Computed values

## Al3P2As (space group Pmn21)
PET-OMAD-S (machine-learned potential) results
enthalpy of formation: -0.52 eV atom⁻¹

## tetragonal Hf2TiC3 (space group I4/mmm, #139)
BEEF-vdW results
enthalpy of formation: -0.92 eV atom⁻¹

## monoclinic Ca4PAsBr2 (space group P2/m, #10)
r2SCAN+SOC results
enthalpy of formation: -1.85 eV atom⁻¹

## monoclinic Ti3GeO8 (space group C2/m, #12)
r²SCAN results
enthalpy of formation: -2.92 eV atom⁻¹

## hexagonal YRh2Zn3 (space group P6/mmm, #191)
BLYP results
enthalpy of formation: -0.71 eV atom⁻¹

## trigonal Pt3SSe2Te3 (space group P3m1, #156)
mBEEF results
remark: doubtful: it includes the strain energy of another functional's geometry
enthalpy of formation: -0.32 eV atom⁻¹

## triclinic TlIn3H4S4 (space group P1, #1)
MACE-MPA-0+D3(BJ) (machine-learned potential) results
remark: doubtful: it relaxed to a cell whose proportions differ from the given one's by over 8%
enthalpy of formation: -0.37 eV atom⁻¹

## trigonal Ti3TaGe2 (space group P-3m1, #164)
rev-vdW-DF2 results
remark: doubtful: it includes the strain energy of another functional's geometry
enthalpy of formation: -0.46 eV atom⁻¹

## tetragonal Ba2ZrSnN4 (space group I-4, #82)
r²SCAN results
enthalpy of formation: -0.92 eV atom⁻¹

## monoclinic Ca2LaNbO6 (space group C2/m, #12)
PBEsol results
enthalpy of formation: -3.07 eV atom⁻¹

## monoclinic ordered LiMgAl0.5Ga0.5O3 (space group C2, #5)
HSE06 results
enthalpy of formation: -2.53 eV atom⁻¹

## orthorhombic Na3SbS2Se2 (space group Fmm2, #42)
PET-OMAD-S+D3(BJ) (machine-learned potential) results
enthalpy of formation: -0.80 eV atom⁻¹

## Be2Cd2S3Te (space group R3m)
PBEsol results
enthalpy of formation: -0.59 eV atom⁻¹

## cubic Cr4NiGaS8 (space group F-43m, #216)
LDA results
remark: doubtful: it includes the strain energy of another functional's geometry
enthalpy of formation: -0.66 eV atom⁻¹

## trigonal Li3YAs2 (space group P-3m1, #164)
PBEsol results
enthalpy of formation: -1.02 eV atom⁻¹

## ZrRh2Cu (space group P4/mmm)
SCAN results
remark: doubtful: it includes the strain energy of another functional's geometry
enthalpy of formation: -0.67 eV atom⁻¹

## orthorhombic Sr3PbO4 (space group Amm2, #38)
vdW-DF2 results
enthalpy of formation: -2.72 eV atom⁻¹

## monoclinic Rb3Cr3SeS5 (space group Cm, #8)
MACE-MPA-0 (machine-learned potential) results
enthalpy of formation: -0.86 eV atom⁻¹

## hexagonal Mg2Cu (space group P63/mmc, #194)
PBEsol results
enthalpy of formation: -0.01 eV atom⁻¹
lab value: Mg2Cu (Fddd): formation enthalpy -6.95 kcal/mol (298 K)

## TiO2 (space group C2/m)
r2SCAN+D3(BJ)-ATM results
remark: doubtful: it includes the strain energy of another functional's geometry
enthalpy of formation: -3.30 eV atom⁻¹
lab value: TiO2 (phase not stated): formation enthalpy -939.7 kJ/mol (298.15 K)

## rhombohedral Ag5Pd (space group R32, #155)
HSE06 results
enthalpy of formation: -0.06 eV atom⁻¹

## tetragonal ordered Zr0.5Ti0.5MoSi (space group P4mm, #99)
vdW-DF-cx results
remark: doubtful: it includes the strain energy of another functional's geometry
enthalpy of formation: -0.58 eV atom⁻¹

## tetragonal AgLaRu2Ge2 (space group P4mm, #99)
rev-vdW-DF2 results
enthalpy of formation: -0.41 eV atom⁻¹

## rhombohedral ordered Hg0.75Cd0.25Se0.5Te0.5 (space group R3m, #160)
r2SCAN+SOC results
enthalpy of formation: -0.35 eV atom⁻¹